r²SCAN predicts that monoclinic B2DyNi2 [C2/c, no. 15] has an absolute value of eQV_zz/h at the boron nucleus of 0.816 MHz and a highest B NQR frequency of 0.430 MHz.
r²SCAN gives orthorhombic BaCu10La [Pmmm, no. 47] a L* (CIELAB colour) of 78, a CIELAB a* (+ red, − green) of 5, a b* value of 4 and a CIELAB chroma of 7.
r²SCAN gives orthorhombic In2Mg7Pd2 [Immm, no. 71] an absolute value of eQV_zz/h at the indium nucleus of 88.8 MHz and a highest In NQR frequency of 14.6 MHz.
r2SCAN+rVV10 gives orthorhombic GeI3Rb [Pnma, no. 62] an electron density-of-states effective mass of 1.6 mₑ, a N_C (300 K) of 5.2e+19 cm^-3, a spacing of the two lowest CBs of 0.00 eV, a hole effective mass of 0.94 mₑ, an effective hole mass for density of states calculations of 1.5 mₑ and a valence-band effective DOS at 300 K of 4.4e+19 cm^-3.
r²SCAN predicts that monoclinic LaMgSi [C2/m, no. 12] has a ratio of absorption cross-section to particle volume for a small sphere suspended in water at wavelengths of 400 to 700 nm of 14 μm²/μm³ and a ratio of absorption cross-section to particle volume for a small sphere suspended in water at wavelengths of 700 to 1350 nm of 4.6 μm²/μm³.
r²SCAN gives orthorhombic AuIn4Sr [Cmcm, no. 63] a N(E_F) with SOC of 0.28 per eV per atom.
r²SCAN gives Cu3Au2Ga2 [C2/m] a Cu–Cu nearest-neighbor distance of 2.46 Å, a nearest-neighbour bond length d(Cu–Ga) of 2.56 Å and a nearest-neighbour bond length d(Cu–Au) of 2.67 Å.
r²SCAN gives Nb4Ge2CN [P-3m1] a formation energy of -0.68 eV/atom.